tetragonal AuSn5P4 (I4/mmm, No. 139) | r²SCAN | a-axis length 3.951 Å | c lattice constant 27.88 Å | theoretical density 6.978 g cm⁻³ | mean nearest-neighbour (NN) spacing 2.738 Å | minimum atomic pair distance r_min 2.717 Å
trigonal Hf2TaS5Te (P3m1, No. 156) | r2SCAN+D3(BJ) | a-axis length 3.579 Å | c lattice constant 18.22 Å
TaS2 (Cm) | r2SCAN+D3(BJ) | a-axis length 5.787 Å | b 3.342 Å | c lattice constant 12.08 Å | theoretical density 7.057 g cm⁻³ | mean nearest-neighbour (NN) spacing 2.464 Å | S–neighbour distance averaged over the 3 closest atoms 2.465 Å; vs experiment: TaS2 (hexagonal): density = 6.86 g/cm³ (298 K)
V2Pd2C (R-3m) | r²SCAN | a-axis length 2.854 Å | c lattice constant 26.27 Å | theoretical density 8.780 g cm⁻³ | mean nearest-neighbour (NN) spacing 2.265 Å | minimum atomic pair distance r_min 1.997 Å
CaCuO2 (P4/mmm), Nb substituting for Cu, 1 in 8 | r²SCAN | a-axis length 3.893 Å | c lattice constant 3.155 Å | average bond length at the dopant site (4 nearest neighbors) 1.933 Å | ΔV_atom/V_atom 2.840 %
tetragonal ZnAl2GeN4 (I-42m, No. 121), Si replacing Ge (SiGe), sublattice concentration 1/5 | r²SCAN | a-axis length 4.451 Å | c lattice constant 8.680 Å | average bond length at the dopant site (4 nearest neighbors) 1.761 Å | ΔV_atom/V_atom -1.003 %
tetragonal In4As3Sb (P-4m2, No. 115) | r²SCAN | a-axis length 4.427 Å | c lattice constant 12.34 Å
tetragonal Hf2Ge (I4/mcm, No. 140), Sb replacing Ge (SbGe), sublattice concentration 1/8 | r²SCAN | a-axis length 6.628 Å | c lattice constant 5.334 Å | average bond length at the dopant site (10 nearest neighbors) 2.865 Å | ΔV_atom/V_atom 1.756 %
triclinic Cs3YF6 (P-1, No. 2) | HSE | a-axis length 6.881 Å | b 6.926 Å | c lattice constant 7.098 Å
orthorhombic TaNb2Ru5 (Pbam, No. 55), Ti replacing Ta (TiTa), sublattice concentration 1/4 | r²SCAN | a-axis length 5.404 Å | b 10.46 Å | c lattice constant 4.285 Å | average bond length at the dopant site (8 nearest neighbors) 2.596 Å | ΔV_atom/V_atom -0.673 %
rhombohedral Nb2Ti3C5 (R-3m, No. 166), N replacing C (NC) (site 2 of 3), sublattice concentration 1/20 | r²SCAN | a-axis length 3.106 Å | c lattice constant 37.94 Å | average bond length at the dopant site (6 nearest neighbors) 2.207 Å | ΔV_atom/V_atom -0.277 %
rhombohedral MgHg2ZnS4 (R3m, No. 160), In replacing Zn (InZn), sublattice concentration 1/4 | r²SCAN | a-axis length 4.091 Å | c lattice constant 39.92 Å | average bond length at the dopant site (4 nearest neighbors) 2.559 Å | ΔV_atom/V_atom 2.781 %